Simulation summary

| Formula | Space group | Theory | Remark | Highest zone-center phonon frequency [cm-1] |
|---|---|---|---|---|
| TiNi2P2 | P-3m1 | MACE-MPA-0 (machine-learned potential) | without LO-TO splitting | 342 |
| Ca2AlNbO6 | #87 | DFT-PBEsol | without LO-TO splitting | 842 |